Calculations on a C atom (bonded to 3 H and C; one of 2 alike) of intact adsorbed iPrOH on hydroxylated monoclinic (-111) HfO₂ with surface densities of 2.3 × 10¹⁴ cm⁻² terminal OH, 2.3 × 10¹⁴ cm⁻² bridging OH and 2.3 × 10¹⁴ cm⁻² H₂O (coverage = 0.76/nm2) with r²SCAN+rVV10 yield a carbon–hydrogen bond length of 1.09 Å, a d_C-C of 1.51 Å and a perpendicular height above the outermost heavy atom of the adsorbate-free substrate of 2.0 Å.
With r²SCAN+rVV10, we obtain for a C atom (bonded to H, O and 2 C; C-O 1.43 Å, C-C 1.51 to 1.52 Å; one of 3 alike) of intact adsorbed Hf(OiPr)4 on adsorbate-free Ru(0001) (coverage = 0.63/nm2) a carbon–hydrogen bond length of 1.10 Å and a perpendicular height above the outermost heavy atom of the adsorbate-free substrate of 3.2 Å.
Calculations on a C atom (in C5H5F3O2; bonded to H and 2 C) of reacted trifluoroacetylacetone (enol) (turned into C6H8F3O2 (with CH3 from the slab, on Si)) on (101)-oriented α-cristobalite SiO₂ with surface concentrations of 2.4 × 10¹⁴ OSi(CH3)3/cm² and 2.4 × 10¹⁴ OH/cm² (coverage = 0.61/nm2) with r²SCAN+rVV10 (remark: one of several forms of this termination; other products may be lower) yield a carbon–hydrogen bond length of 1.08 Å, a length of the shortest carbon–carbon bond of 1.34 Å, a longest C–C bond length of 1.50 Å and a perpendicular height above the outermost heavy atom of the adsorbate-free substrate of 0.9 Å.
With r²SCAN+rVV10, we obtain for a C atom (bonded to 3 H and C) of intact adsorbed EtSH on adsorbate-free Cu(100) (coverage = 0.99/nm2) a carbon–hydrogen bond length of 1.09 Å, a d_C-C of 1.51 Å and a perpendicular height above the outermost heavy atom of the adsorbate-free substrate of 3.7 Å.